DFT results

Calculations on orthorhombic Fe6NiRh (Cmmm) with r2SCAN yield a ΔEf of -0.09 eV/atom.
With r2SCAN, we obtain for orthorhombic RbNbB2O6 (Pmn2_1) a bulk-to-shear modulus ratio of 1.83, a longitudinal sound velocity of 4.92 km/s, a shear sound velocity of 2.77 km/s, an average sound speed v_avg of 3.08 km/s, a Debye temperature TD of 380 K and a theoretical minimum κL of 1.0 W/(m K).
With r2SCAN, we obtain for triclinic Ag2RhV2Se6 (P-1) a Bader volume averaged over Ag sites of 27.9 Å^3, a Bader volume averaged over Rh sites of 15.3 Å^3, a Bader volume averaged over V sites of 10.1 Å^3 and a Bader volume averaged over Se sites of 26.6 Å^3.
Calculations on orthorhombic MnRhPdCu (Pma2) with r²SCAN with spin–orbit coupling yield a magneto-crystalline anisotropy energy density K_MCA of 0.93 MJ/m³ and an E_MCA of 0.32 meV per magnetic atom.
With r2SCAN, we obtain for monoclinic BaMg2Zn2 (C2/m) a modulus of rigidity of 14.7 GPa, a Young's modulus of 37.5 GPa, a Poisson coefficient of 0.28, a crystallographic density Dx of 3.85 g cm⁻³, a bulk modulus of 27.3 GPa and a universal anisotropy of 1.8.
With r2SCAN, we obtain for hexagonal BaZnGeO4 (barium zinc germanate) (P6_3) an ab-plane hole mass of 13 m₀ and a m*h,∥c of 5.7 m₀.
With r²SCAN+rVV10, we obtain for monoclinic Rb3PrTb2S6 (C2/m) (remark: 4f levels left out) a ΔE_hull of 4 meV atom⁻¹ and a crystallographic density Dx of 4.49 g cm⁻³.
Calculations on rhombohedral Sr3Rh7Zn2 (R-3m) with r2SCAN yield a Rh–Zn nearest-neighbor distance of 2.57 Å, a nearest-neighbour spacing d(Rh–Rh) of 2.68 Å, a Sr–Rh nearest-neighbor distance of 3.11 Å and a Sr–Zn nearest-neighbor distance of 3.15 Å.
With r²SCAN+U, we obtain for rhombohedral RbU(BO3)2 (R-3) a cell volume per atom of 14.9 Å³ per atom.
Calculations on triclinic C11H14BrNO3S (P-1) with r²SCAN+rVV10 yield a bulk-to-shear modulus ratio of 2.24, a longitudinal sound velocity of 3.19 km/s, a shear sound velocity of 1.69 km/s, an average sound speed v_avg of 1.89 km/s, a Debye temperature TD of 262 K and a theoretical minimum κL of 0.79 W/(m K).
Calculations on monoclinic C15H11Br2MnN3 (C2/c) with r²SCAN+rVV10 yield an absolute value of the nuclear quadrupole coupling constant of bromine of 104 MHz and a highest Br NQR frequency of 52.3 MHz.
Calculations on monoclinic La3Ga (P2_1/m) with r2SCAN yield an interband contribution to ε2 at 0.5 eV of 97, an interband contribution to ε2 at 0.75 eV of 68, an interband contribution to ε2 at 1 eV of 47, an interband contribution to ε2 at 1.25 eV of 40, an interband contribution to ε2 at 1.5 eV of 34 and an interband contribution to ε2 at 2 eV of 25.
Calculations on La2YAs2 (P4/mbm) with r²SCAN+rVV10 yield a La-5d N(EF) per eV per La atom of 0.99, a La-4f N(EF) per eV per La atom of 0.10, an Y-4d N(EF) per eV per Y atom of 1.15, an As-4s N(EF) per eV per As atom of 0.010 and an As-4p N(EF) per eV per As atom of 0.080.
With r2SCAN, we obtain for tetragonal MgTi2Pt2CuZn2 (P-4m2) a mean atoms-in-molecules (AIM) charge on Mg of 1.55 e, a mean atoms-in-molecules (AIM) charge on Ti of 1.40 e, a mean atoms-in-molecules (AIM) charge on Pt of -2.07 e, a mean atoms-in-molecules (AIM) charge on Cu of -0.26 e and a mean atoms-in-molecules (AIM) charge on Zn of 0.02 e.
With r2SCAN, we obtain for La8Si5As (I-4) a Vzz at the As nucleus of 5.71 ×10²¹ V/m², an electric field gradient asymmetry η at the arsenic nucleus of 0.00, an absolute value of the nuclear quadrupole coupling constant of arsenic of 42.9 MHz and a highest As NQR frequency of 21.5 MHz.
Calculations on trigonal Mg3Ag2Zn2Ga4 (P-3m1) with r2SCAN yield a Zn–Ga nearest-neighbor distance of 2.56 Å, an Ag–Ga nearest-neighbor distance of 2.63 Å, a Mg–Ag nearest-neighbor distance of 2.76 Å and a Mg–Zn nearest-neighbor distance of 2.80 Å.
Calculations on orthorhombic V3Rh4Pt (Pmma) with r2SCAN yield a density of states at the Fermi level with spin-orbit coupling of 0.61 per eV per atom and a cohesive energy including spin-orbit coupling of 5.44 eV/atom.
With r2SCAN, we obtain for tetragonal Y2Cu2Au (P4/mbm) a small-sphere absorption in water over the 400–700 nm range of 28 μm²/μm³ and a small-sphere absorption in water over the 700–1350 nm range of 6.0 μm²/μm³.
With r2SCAN, we obtain for tetragonal Y5AuGa4 (P4/mmm) a L* (CIELAB colour) of 82, a color coordinate a* of 0.00, a b* coordinate in CIELAB colour space of 0.00 and a metric chroma C*ab of 0.00.
Calculations on orthorhombic NbRhAs (Pnma) with r2SCAN yield a Nb-4d N(EF) per eV per Nb atom of 1.05, a Rh-4d N(EF) per eV per Rh atom of 0.53, an As-4s N(EF) per eV per As atom of 0.019 and an As-4p N(EF) per eV per As atom of 0.15.
With r2SCAN, we obtain for La2RhIr (P21/m) an occupation n_5d per La atom of 2.1, a band center ε_5d − EF of occupied La states of -2.23 eV, an occupation n_4f per La atom of 0.2, a band center ε_4f − EF of occupied La states of -1.62 eV, an occupation n_4d per Rh atom of 8.4 and a band center ε_4d − EF of occupied Rh states of -1.94 eV.
Calculations on Sc3Ru2Cu (P4/mmm) with r2SCAN yield a ħω_p (intraband, unscreened) of 4.87 eV, a lowest unscreened intraband plasma energy over electric-field directions of 4.58 eV, a lowest plasmon energy of 11.61 eV, a solar absorptance of an opaque sample of 43 %, a visible transmittance T_vis at a film thickness of 10 nm of 28 % and a hyperbolic bandwidth of 0.00 eV.
Calculations on monoclinic C13H13BrO3 (Cc) with r²SCAN with spin–orbit coupling yield a VB spin splitting of 0.00 meV and an energy separation of the spin-split conduction bands of 0.00 meV.
With r2SCAN, we obtain for tetragonal GaSb2O6 (P4_2/mnm) a reflectance at 450 nm of 10 %, a reflectance at 550 nm of 6 %, a reflectance at 633 nm of 3 % and a reflectance at 650 nm of 3 %.
With r2SCAN, we obtain for V8Al7 (P42/mnm) a V-3d N(EF) per eV per V atom of 1.04 and an Al-3p N(EF) per eV per Al atom of 0.18.
With r2SCAN, we obtain for MoNi6Au (P4/mmm) a Bader volume averaged over Mo sites of 12.6 Å^3, a Bader volume averaged over Ni sites of 10.9 Å^3 and a Bader volume averaged over Au sites of 17.0 Å^3.
With r²SCAN+rVV10, we obtain for Tl2Tm2PaS6 (C2/m) a cell volume per atom of 27.6 Å³ per atom.
With r²SCAN+rVV10, we obtain for orthorhombic SrAgBi (Pnma) a Vzz at the Bi nucleus of -27.5 ×10²¹ V/m², an electric field gradient asymmetry η at the bismuth nucleus of 0.33, an absolute value of the nuclear quadrupole coupling constant of bismuth of 281 MHz and a highest Bi NQR frequency of 46.4 MHz.
Calculations on K2LiGa3F12 (R-3m) with r2SCAN yield a ΔEf of -3.00 eV/atom.
With r²SCAN+rVV10, we obtain for trigonal C6H6Br2 (P3_221) a Bader volume averaged over C sites of 11.2 Å^3, a Bader volume averaged over H sites of 6.6 Å^3 and a Bader volume averaged over Br sites of 35.3 Å^3.
Calculations on hexagonal rubidium magnesium fluoride with r2SCAN yield a stiffness matrix element C11 of 116 GPa, a stiffness matrix element C12 of 38.1 GPa, a stiffness matrix element C13 of 36.5 GPa, a stiffness matrix element C33 of 133 GPa and a stiffness matrix element C44 of 37.8 GPa.
With r2SCAN, we obtain for tetragonal HfTiSb (P4/nmm) a L* (CIELAB colour) of 77, a color coordinate a* of -1, a b* coordinate in CIELAB colour space of 6 and a metric chroma C*ab of 6.